First-principles data

gaseous StBu, name: tert-butanethiyl radical by binary-encounter-Bethe (BEB) theory on Hartree-Fock orbitals with an ωB97M-V threshold (remark: not checked against measurements) => position of the maximum in the electron ionisation cross-section 72 eV
indium substituting for boron next to an adsorbed hydrogen atom in suspended monolayer h-BN by hybrid DFT (HSE06) => favoured charge state q for EF in the middle of the gap 0.00 e, maximum stable charge state 0.00 e, lower end of the range of stable charges -1 e
anatase-type TiO2–SnO2 superlattice with (001) stacking, 1:1 cation layers per repeat, no external stress by r²SCAN+rVV10 (remark: not checked against measurements) => energy relative to 0.5 anatase TiO2 + 0.5 rutile SnO2 276.1 meV per formula unit
rearranged F-containing amorphous Al2O3 after adsorption of 7.2 HF/nm², removal of one surface atom as AlF3(g), surface unit cell of 1.11 nm² by HSE06//r²SCAN+rVV10 (remark: not checked against measurements; a rebuilt layer, which a real surface needn't reach; an upper bound; one patch of a glass that a learned potential made) => energy required for removal at the least strongly held site found, any ligands being taken from the surface 3.17 eV
an isolated pair of neutral V and Ta atoms, lowest electronic state found, spin-unrestricted by scalar-relativistic CCSD(T) (remark: less sure, as one determinant describes the pair poorly; unlike r2SCAN's) => number of excess majority-spin electrons at a distance of 1.8 Å 2
bare rutile TiO2(110), ordered monolayer of the thiol C4H10S (R-SH → RS* + H*, R = butyl, H* on a surface anion), surface density 2.61 molecules per nm², 1 in each cell by rev-vdW-DF2 (remark: not checked against measurements; sensitive to the slab's thickness) => SAM formation energy per molecule vs the unfunctionalized surface and gas-phase precursor (negative if exothermic) -1.12 eV, reaction energy per unit area relative to the uncoated surface and gas-phase molecules (negative = favorable) -2.9 eV/nm²
amorphous HfO2 bearing 6.7 OH groups per square nanometer, C atom (bonded to 3 H and C; the lower in binding energy of 2 such) of intact adsorbed iPrOH, adsorbate coverage of 0.84 per nm² by r²SCAN ΔSCF on r²SCAN+rVV10 geometries (remark: its lab check passed, but had no case like this; one small patch, and a learned potential made the glass) => C 1s core-level binding energy (CLBE, from the surface's pre-adsorption vacuum level, aligned to one measured peak) 289.55 eV
tetragonal (P42/nmc) phase of Hf0.5Zr0.5O2 doped with Sr on 3.12% of cation sites, with 1.56% of the O sites vacant for charge compensation, in-plane cell vectors of the polar phase's (111) plane scaled by -1% biaxial strain, own orientation of lowest energy, one special quasi-random Zr16Hf15SrO63 cell by DFT (LDA) (remark: not checked against measurements; the tetragonal cell is distorted, and is tetragonal only on average) => calculated band-gap energy (counting any defect levels) 3.88 eV